Calculated properties

- monoclinic ordered CdSiP0.5As1.5 (space group C2), substitutional selenium impurity at the phosphorus site, 1 of 4 replaced: DFT (LDA) (remark: doubtful: it includes the strain energy of another functional's geometry) substitution energy 0.6 eV
- orthorhombic ordered Sr0.75Ca0.25FeO3 (space group Amm2), substitutional potassium impurity at the strontium site (site 3 of 3), 1 of 6 replaced: DFT (PBEsol) substitution energy 4.1 eV
- orthorhombic B4Co4Fe3Ni (space group Amm2), substitutional copper impurity at the cobalt site (next to 4 B, 2 Co and 9 Fe), 1 of 12 replaced: MACE-MPA-0 (machine-learned potential) substitution energy 0.8 eV
- Mg7Sb (space group Fm-3m), Mn substituting for Mg (next to 12 Mg), 1 in 28: DFT (PBEsol) substitution energy 1.0 eV
- orthorhombic P2W, substitutional gold impurity at the tungsten site, 1 of 12 replaced: MACE-MPA-0 (machine-learned potential) substitution energy 3.3 eV
- A15 V3Ir (space group Pm-3n), Pb substituting for V, 1 in 24: PET-OMat-S (machine-learned potential) substitution energy 3.1 eV
- tetragonal P2Ru2Sr (space group I4/mmm), substitutional iridium impurity at the ruthenium site, 1 of 10 replaced: DFT (r2SCAN) substitution energy 0.0 eV
- tetragonal AgInSnTe4 (space group I-4), substitutional lead impurity at the tin site, 1 of 5 replaced: DFT (PBEsol) substitution energy 0.5 eV
- monoclinic PbS (space group P2_1/m), substitutional gold impurity at the lead site (6-fold site), 1 of 16 replaced: r2SCAN+rVV10 substitution energy 2.1 eV
- tetragonal ordered Mg0.2Hg0.4Zn0.4Te (space group I-4m2), substitutional gold impurity at the magnesium site, 1 of 5 replaced: rVV10 (remark: doubtful: it includes the strain energy of another functional's geometry) substitution energy 2.2 eV
- Ta2Si (space group I4/mcm), Rh substituting for Si, 1 in 8: r2SCAN+SOC substitution energy 0.8 eV
- hexagonal O3W (space group P6/mmm), substitutional manganese impurity at the tungsten site, 1 of 6 replaced: DFT (r2SCAN) (remark: doubtful) substitution energy 6.3 eV